Computed values

## Na<sub>3</sub>RhPu<sub>3</sub>S<sub>8</sub> (space group R-3m, no. 166)
r2SCAN results
calculated band gap with SOC: 0.00 eV

## CsTlZnCl<sub>4</sub> (space group P2<sub>1</sub>/m, no. 11)
r2SCAN shifted to the HSE06 gap with spin–orbit coupling results
long-wavelength refractive index: 1.82
high-frequency dielectric constant: 3.32
real refractive index (589 nm): 1.86
zero-frequency electronic birefringence Δn(0): 0.039
birefringence value (Δn) at λ = 589 nm: 0.045
reciprocal dispersive power: 29